{"compound": "TaNbRu2", "space_group": "P4/mmm", "method": "PBEsol", "remark": "without LO-TO splitting", "highest phonon wavenumber at q = 0 (without LO–TO splitting) [cm-1]": 205}
{"compound": "Cr3Sn", "space_group": "#223", "method": "LDA", "formation energy from the elements [eV atom⁻¹]": 0.22}